DFT results

According to LAK on r2SCAN geometries, a Zn atom (bonded to 4 O; 2.74 Å from the defect) at interstitial H (charge -1; as a hydroxyl; nearest metals Zn at 2.4 Å, Zn at 2.5 Å, Zn at 2.7 Å, Zn at 2.8 Å and Zn at 2.8 Å) in amorphous indium-zinc oxide (1:5 In:Zn) (remark: such values missed their lab check; a learned potential made the glass; it may ionize in a larger cell; metals trap two of the electrons, and in HSE06 such forms are almost never as stable as charge +1) has a ⁶⁷Zn NMR quadrupolar coupling parameter C_Q of -25.3 MHz. According to LAK on r2SCAN geometries, a Zn atom (bonded to 3 O; to 4 O without the defect; 1.61 Å from the defect) at an O vacancy (charge 0; the missing O was bonded to 1 Ga and 3 Zn; nearest metals Zn at 1.6 Å, Zn at 1.7 Å, Ga at 1.8 Å, Zn at 2.3 Å and Zn at 3.5 Å) in amorphous gallium-zinc oxide (1:2 Ga:Zn) (remark: such values missed their lab check; a learned potential made the glass; the sign means little, as η is near 1) has a ⁶⁷Zn NMR quadrupolar coupling parameter C_Q of 16.5 MHz.